{"compound": "Mg7Bi2 intermetallic", "space_group": "P-31m", "method": "PET-MAD-S 1.6 (machine-learned potential)", "bulk modulus [GPa]": 44}
{"compound": "Zn2Hg2SSe3", "space_group": "P3m1", "system": "+1.6% biaxial strain in the (0001) plane", "method": "HSE06", "theoretical smallest direct gap [eV]": 0.807, "energy relative to the unstrained cell [meV/atom]": 3.815, "mean in-plane stress, positive in tension [GPa]": 1.573}
{"compound": "CoIr2Pd3 intermetallic", "space_group": "R32", "method": "HSE06", "remark": "doubtful: the cell isn't fully relaxed", "energy of formation [eV per atom]": 0.04}
{"compound": "Au7Pt intermetallic", "space_group": "I4/mmm", "method": "LDA", "remark": "doubtful: it includes the strain energy of another functional's geometry", "energy of formation [eV per atom]": 0.03}
{"compound": "ScBi3Sb2Te9", "space_group": "P3m1", "system": "ε_[11-20] = +1%, uniaxial", "method": "rev-vdW-DF2", "volume [Å³ per atom]": 33.4}
{"compound": "HgScAlSe2Te2", "space_group": "C2", "method": "HSE06", "volume [Å³ per atom]": 31.5}
{"compound": "Ti3Te2Se", "space_group": "R32", "method": "PBEsol", "elastic constant C44 [GPa]": 109.6, "Poisson's ratio (Hill average)": 0.224, "longitudinal speed of sound in a polycrystal [km/s]": 5.433, "transverse speed of sound in a polycrystal [km/s]": 3.238, "elastic Debye temperature [K]": 398.9}
{"compound": "scandium aluminum nitride (ScAl3N4)", "space_group": "P-43m", "method": "PBEsol", "theoretical band gap [eV]": 3.18}